Simulation summary

aqueous-phase [Cu(C6H8N3O2)(H2O)], distorted trigonal planar, singlet, ligand bound by 1 amine N and 1 ring N, protonated at ring N; ligand, in any protonation state: L-histidinate by B3LYP-D4/C-PCM with no outer waters -> largest harmonic vibrational wave number ν̃ 3827 cm-1
polar orthorhombic hafnium(IV) oxide in Pca21, Si_Hf-O_i pair, charge +1, spin 1/2, about C1 symmetry, nucleus: O with 4 Hf at 2.10 to 2.27 Å, 3.47 Å from the atom with the most spin by r2SCAN on HSE06 geometries (remark: the electron may be partly the host's own; in a test radical the isotropic part was over 25% off the all-electron value) -> isotropic hyperfine parameter a for ¹⁷O -10.7 MHz, anisotropic ¹⁷O hyperfine coupling constant b (A∥ = a + 2b) -6.63 MHz
a-In-Zn-O (cation ratio In:Zn = 1:1), O atom (bonded to 2 In and 2 Zn; 3.47 Å from the defect) at interstitial H (charge +1; as a hydroxyl; nearest metals Zn at 2.5 Å, Zn at 2.5 Å, Zn at 2.5 Å, In at 2.7 Å and In at 2.8 Å) by r²SCAN (remark: such values missed their lab check; a learned potential made the glass; includes a lasting rearrangement of the glass) -> ¹⁷O C_Q 1.75 MHz, asymmetry parameter η of the electric field gradient tensor 0.89
a-Ga-Zn-O (cation ratio Ga:Zn = 1:1), Ga atom (bonded to 4 O; 3.80 Å from the defect) at an O vacancy holding two H (charge 0; as two H on metals; the missing O was bonded to 2 Ga and 1 Zn; nearest metals Ga at 1.8 Å, Ga at 1.9 Å, Zn at 2.4 Å, Zn at 2.6 Å and Ga at 3.4 Å) by LAK on r2SCAN geometries (remark: such values missed their lab check; a learned potential made the glass; includes a lasting rearrangement of the glass; the sign means little, as η is near 1) -> ⁷¹Ga C_Q -9.7 MHz
gaseous NbCl5(OH2), name: aquapentachloroniobium by CCSD(T)//ωB97X-D3(BJ) (remark: not checked against measurements) -> vertical IP 10.63 eV, first adiabatic ionization energy 9.79 eV, vertical EA 2.67 eV, adiabatic electron affinity EA_ad 3.08 eV, vertical detachment energy of the anion 3.36 eV
gaseous PdS, name: palladium monosulfide by G0W0@ωB97X-D3(BJ)//ωB97X-D3(BJ) (remark: not checked against measurements) -> binding energy of the occupied level numbered 1 from the HOMO, degenerate sets counted once 8.3 eV, binding energy of the occupied level numbered 2 from the HOMO, degenerate sets counted once 8.6 eV, binding energy of the occupied level numbered 3 from the HOMO, degenerate sets counted once 9.4 eV, binding energy of the occupied level numbered 4 from the HOMO, degenerate sets counted once 9.5 eV, binding energy of the occupied level numbered 5 from the HOMO, degenerate sets counted once 9.9 eV, binding energy of the occupied level numbered 6 from the HOMO, degenerate sets counted once 10.2 eV
a-In-Ga-O (cation ratio In:Ga = 2:1), O atom (bonded to 4 In; to 3 In and 1 Ga without the defect; 1.98 Å from the defect) at an O vacancy holding one H (charge +1; as H on metal; the missing O was bonded to 4 In; nearest metals In at 2.0 Å, In at 2.3 Å, In at 2.4 Å, In at 2.5 Å and In at 3.3 Å) by HSE06 on r2SCAN geometries (remark: such values missed their lab check; a learned potential made the glass; includes a lasting rearrangement of the glass) -> ¹⁷O C_Q 3.26 MHz
gaseous SiMe3(OtBu), name: (tert-butoxy)trimethylsilane by binary-encounter-Bethe (BEB) theory on G0W0 levels//ωB97X-D3(BJ) (remark: not checked against measurements) -> total electron-impact ionization cross section at 70 eV 26.3 Å², total electron-impact ionization cross section at 100 eV 25.5 Å², total electron-impact ionization cross section at 200 eV 20.1 Å², total electron-impact ionization cross section at 500 eV 11.7 Å², total electron-impact ionization cross section at 1000 eV 7.06 Å²
Al(C2H5)3 adsorbed on Al/Co-terminated CoAl(110) precovered with 4.4 CO per nm², 0.91 nm² cell by optB88-vdW//rev-vdW-DF2 (remark: the same calculation in rev-vdW-DF2 missed its lab check on clean surfaces; a bond is so stretched that an adsorbate may be little more than its pieces; a pose with a barely broken bond is lower; an adsorbed state may be short-lived; it may split as it lands) -> surface binding energy of the adsorbate, E_b (negative if bound) -1.48 eV, coverage-induced change in adsorption energy from the clean surface (positive if weaker) 0.19 eV
gallium monophosphide, Si_Ga-Si_Ga pair, charge 0, Cs symmetry, local vibrational mode: the 4th highest of 6, shared by the defect's Si and Si by r²SCAN (remark: the structure may be metastable in r2SCAN) -> fraction of the mode's kinetic energy on a P atom 2.27 Å from the defect's Si atom (smaller fraction of 2 such atoms) 0.04, angle of the motion from a ⟨111⟩ direction for the defect's Si with the longer distance to its nearest P 22 °
GaN(10-10) with one NH2 adsorbed at each top-layer Ga site and one H at each top-layer N site, N atom (in C6H18HfN3; bonded to 2 C and Hf; one of 3 alike) of the adsorbed product of the step N-H* + Hf(NMe2)4 → N-Hf(NMe2)3* + HNMe2, coverage 1.01 per nm² by r2SCAN ΔSCF on r2SCAN+rVV10 geometries (remark: its lab check passed, but had no case like this; the product may have lower forms) -> N 1s binding energy (referenced to the vacuum level of the adsorbate-free surface, calibrated to one measured line) 401.42 eV, N 1s binding energy shift relative to the substrate peak 0.35 eV, initial-state contribution to the N 1s core-level shift relative to the substrate peak -0.79 eV, ΔBE_final(N 1s) vs. substrate peak 1.14 eV
4H-SiC in P63mc, Cl on C's site next to interstitial H, on the hexagonal site of C, net spin 0 μB at charge 0 and 1 μB at charge -1 by DD-r2SCAN + one-dimensional multiphonon theory with HSE06 coupling (remark: a lower electronic state was found; the carrier changes its orbital on the way; depends on the cell's size; from an extrapolated curve; such values missed their lab check badly, and real capture can be far faster) -> direct MPE electron capture cross section at 300 K (initial charge 0) 2.2e-15 cm²
ruthenium monosilicide in Pm-3m, Sn diffusion by exchange with a vacancy, starting from Sn on Ru's site and a vacancy of Ru, whose lowest pair has Sn moved to Si's site, rich limits set by the pure elements or spontaneous vacancies, ignoring other compounds by PBEsol on r2SCAN geometries (remark: the same calculation in r2SCAN missed its lab check; may not be converged with the cell's size; an upper bound; diffusion in real samples may be far faster) -> activation energy for diffusion including vacancy formation in the ruthenium-rich limit 4.45 eV, activation energy for diffusion including vacancy formation in the silicon-rich limit 3.53 eV
wet-etch step in which aqueous H2O2 breaks the Si-O bond of the SiO2 cluster model SiF3-OSi(OH)3 while keeping its own O-O bond, 3 further explicit waters, etchant at 1 mol/L, associative path by r2SCAN-D4/SMD//B3LYP-D4 (remark: this method missed its lab check; the change with temperature is unreliable) -> log10 k (Eyring, per bond, k in s⁻¹, 80 °C, 1 M etchant) 4.4
the aqueous cleavage of the In-N bond of [In(OH)3-NH2]⁻ (a cluster model of InN in an alkali) by HF2⁻, 3 further explicit waters, etchant at 1 mol/L, an alternative to the lowest path found, a path on which the metal first binds the new group by LC-ωPBE-D3(BJ)/SMD//B3LYP-D4 (remark: this method missed its lab check; continuum solvation is poor at so high a charge; the metal has fewer neighbors than in many solids, so may react far more easily than its film; the metal may hold too few waters; ωB97M-V's barriers on metals are below measured ones) -> maximum Gibbs energy rise from the reactants or any minimum to a later transition state at 25 °C 39.6 kJ mol⁻¹
gas-phase abstraction Pt(CH3)3Cp + Cl → Pt(CH2)(CH3)2Cp + HCl by PBE0-D3(BJ)//ωB97X-D3(BJ) (remark: the same calculation in ωB97M-V missed its lab check on transition metals' reaction enthalpies) -> Δ_rH(298 K) -20.2 kJ mol⁻¹
amorphous In-Ga-Zn oxide (In:Ga:Zn = 1:2:1), Zn atom (bonded to 4 O at 1.94 to 2.02 Å), defect-free, quenched sample 8 by LAK on r2SCAN geometries (remark: such values missed their lab check; a learned potential made the glass) -> QCC C_Q for Zn-67 15.7 MHz
a-Ga-Zn-O (cation ratio Ga:Zn = 1:2), O atom (bonded to 1 Ga and 3 Zn; 2.62 Å from the defect) at an O vacancy holding one H (charge -1; as H on metal; the missing O was bonded to 1 Ga and 2 Zn; nearest metals Zn at 1.5 Å, Ga at 1.6 Å, Zn at 1.9 Å, Ga at 3.2 Å and Zn at 3.2 Å) by LAK on r2SCAN geometries (remark: such values missed their lab check; a learned potential made the glass; metals trap two of the electrons, and in HSE06 such forms are almost never as stable as charge +1) -> ¹⁷O C_Q -2.15 MHz
hydroxylated α-cristobalite SiO2(101) (single silanols, 4.9 OH/nm²), reaction O-WF5* + AcOH → O-WF4(OAc)* + HF (co-reactant's ligand exchange; following O-H* + WF6 → O-WF5* + HF; the grafted W is bonded to one O of the surface), 1.63 nm² cell by HSE06-D3(BJ)//r2SCAN+rVV10 (remark: not checked against measurements) -> binding energy of the reactant to the surface (negative if bound) -0.96 eV, reaction energy after byproduct desorption, relative to the separated reactants 0.16 eV, net energy change from isolated reactants to isolated products at the most favorable site examined 0.13 eV, reaction energy ΔE from non-interacting reactants to adsorbed products, desorption not included -0.33 eV, volatile by-product desorption energy 0.48 eV
zirconium boride in P6/mmm, Na interstitial migration by r²SCAN (remark: not checked against measurements; may not be converged with the cell's size) -> solution energy at the highest saddle point, relative to bulk Na 12.28 eV
gallium monoarsenide, Te_As-V_As pair, net spin 1 μB at charge +1 and 0 μB at charge 0 by HSE06 (remark: one charge is never the lowest (negative U); other motions may carry the capture; one vibration describes it poorly; from an extrapolated curve; such barriers missed their lab check, and real ones can be far lower) -> Marcus-theory energy barrier to electron capture, initial charge +1 0.16 eV
a-Ga-Zn-O (cation ratio Ga:Zn = 1:5), O atom (neighbours Zn at 1.97 Å (which has 3 O), Zn at 1.98 Å (4 O), Zn at 1.98 Å (3 O), Zn at 1.98 Å (4 O); 2.65 Å from the defect) at an O vacancy (charge 0; the missing O was bonded to 4 Zn; nearest metals Zn at 1.5 Å, Zn at 1.8 Å, Zn at 1.9 Å, Zn at 2.5 Å and Zn at 3.3 Å), 1 eV broadening, energy scale calibrated to ZnO's measured peak by LAK with a full core hole on r2SCAN geometries (remark: not checked against measurements; a learned potential made the glass) -> cross section at the 1st of 3 maxima in the O K-edge NEXAFS spectrum 0.87 Mb, cross section at the 2nd of 3 maxima in the O K-edge NEXAFS 0.98 Mb, oxygen K-edge X-ray absorption cross section at peak 3 of 3 0.52 Mb
bare Pd(111), C atom (bonded to 3 H and Si; one of 3 alike) of intact adsorbed SiMe3(NMe2), coverage 0.95 per nm² by RPBE ΔSCF on r2SCAN+rVV10 geometries (remark: its lab check passed, but had no case like this) -> C 1s BE (vs. E_F, one-point calibration to experiment) 283.72 eV
WS2 (monolayer), etch step O3(g) → O (on 1 S) + O2 (near the surface, with no covalent bond to it) (O3 breaking its O-O bond), 1.39 nm² cell by RPBE//r2SCAN+rVV10 (remark: not checked against measurements) -> adsorption energy E_ads prior to reaction, with negative values for exothermic adsorption 0.10 eV
BiSbTe3 in P2/m, Ba_Bi center, an ordered alloy, with the pure elements as reservoirs by r2SCAN+rVV10 with HSE06 band edges (remark: an unsure finite-size correction; not checked against measurements) -> defect formation energy with E_F halfway between the VBM and CBM -2.81 eV, favored charge state for the Fermi level at the gap center -1 e
amorphous Nb2O5, reaction Nb-O + NH3 → Nb-NH2 + H-O of one molecule with one Nb-O bond, at one 2 Å bond picked as typical, with the attacked Nb bonded to 6 O, and the leaving O to 2 Nb at an angle of 148° to the bond by transition-state theory on r2SCAN+rVV10 (remark: not checked against measurements; a learned potential made the glass; other bonds change too; may be several orders of magnitude too high; the search is unsure in glasses with a metal; the attacked bond doesn't fully break; no tunnelling or back reaction) -> log₁₀ k_eff (effective rate per bond in s⁻¹, equilibrium with 1 bar gas, 25 °C) -25.5
gaseous Ta(NH2)4, name: tetraamidotantalum by binary-encounter-Bethe (BEB) theory on G0W0 levels//ωB97X-D3(BJ) (remark: not checked against measurements) -> total electron-impact ionization cross section at 8 eV 0.607 Å², total electron-impact ionization cross section at 10 eV 1.30 Å², total electron-impact ionization cross section at 12 eV 2.63 Å², total electron-impact ionization cross section at 15 eV 4.92 Å², total electron-impact ionization cross section at 20 eV 8.85 Å², total electron-impact ionization cross section at 30 eV 13.9 Å²
amorphous oxide with a metal composition of In:Ga:Zn = 3:2:1, In atom (bonded to 6 O; 3.81 Å from the defect) at an O vacancy holding one H (charge -1; as H on metal; the missing O was bonded to 1 In, 1 Ga and 1 Zn; nearest metals Zn at 1.9 Å, Ga at 1.9 Å, In at 2.2 Å, Ga at 3.2 Å and In at 3.7 Å) by r²SCAN (remark: such values missed their lab check, which had only other elements; a learned potential made the glass; metals trap two of the electrons, and in HSE06 such forms are almost never as stable as charge +1) -> C_Q(¹¹⁵In) 266 MHz, asymmetry parameter η of the electric field gradient tensor 0.54
Nb solute atom at the Σ3 (112) symmetric tilt grain boundary about [1-10] in fcc Cu, most stable site, one solute atom per 0.63 nm² by r²SCAN -> solute-to-nearest-Cu distance for the Nb solute 2.54 Å, Bader charge of the Nb solute 1.17 e, Voronoi volume of the Nb solute 13.7 Å^3
amorphous oxide with a metal composition of In:Ga:Zn = 10:1:1, In atom (bonded to 5 O; 3.11 Å from the defect) at an O vacancy with one H 2.1 Å away (charge -1; as H on metal; the missing O was bonded to 3 In and 1 Zn; the metals nearest to the vacant site are In at 1.6 Å, In at 1.8 Å, Zn at 2.4 Å, In at 2.8 Å and In at 3.5 Å) by r²SCAN (remark: not checked against measurements; a learned potential made the glass; it may ionize in a larger cell; metals trap two of the electrons, and in HSE06 such forms are almost never as stable as charge +1; without the cell's charged background, about 0.2 eV higher per unit of positive charge; with the core hole its sign may differ) -> initial-state chemical shift of the In 1s binding energy from its mean in the defect-free film 0.24 eV, initial-state chemical shift of the In 1s XPS binding energy from the same atom's defect-free value 0.42 eV
amorphous In-Ga oxide (In:Ga = 1:5), H atom (of a hydroxyl; nearest O at 0.987 and 1.71 Å; its O has Ga at 1.84 Å (which has 4 O), In at 2.15 Å (6 O)) at interstitial H (charge +1; as a hydroxyl; nearest metals Ga at 2.2 Å, Ga at 2.5 Å, In at 2.6 Å, Ga at 2.8 Å and Ga at 3.0 Å) by HSE06 on r2SCAN geometries (remark: such values missed their lab check, which had only other elements; a learned potential made the glass) -> electric quadrupole coupling constant C_Q of the ²H nucleus 0.224 MHz, asymmetry parameter η of the electric field gradient tensor 0.14
reactant complex of the gas-phase oxidative addition Ru(CH3)Cp(CO) + H2O → RuH(CH3)Cp(OH)(CO), singlet by ωB97M-V//ωB97X-D3(BJ) (remark: not checked against measurements) -> relative enthalpy ΔH at 298 K (isolated reactants taken as zero) -64.7 kJ mol⁻¹